r2SCAN shifted to the HSE06 gap run on GeO8P2Sn (C2/m, monoclinic) finished: absorption threshold for vertical transitions at α = 1 μm⁻¹ = 5.54 eV, computed offset of the absorption onset above the band gap = 0.25 eV, absorption threshold for vertical transitions at α = 10 μm⁻¹ = 5.62 eV, direct absorption coefficient at 589 nm = 0.00 per μm, ideal PCE at 0.5 μm absorber thickness (direct transitions only) = 0.0 %
DFT (r2SCAN) run on Pd2Pt5Ga (Pbam) finished: ε_2 at 0.5 eV excluding the intraband (Drude) term = 153, ε_2 at 0.75 eV excluding the intraband (Drude) term = 103, ε_2 at 1 eV excluding the intraband (Drude) term = 66, ε_2 at 1.25 eV excluding the intraband (Drude) term = 48, ε_2 at 1.5 eV excluding the intraband (Drude) term = 36, ε_2 at 2 eV excluding the intraband (Drude) term = 23